Calculated properties

RbBe2I5 in P31m by r2SCAN+rVV10 → magnetic moment 0.00 Bohr magnetons per atom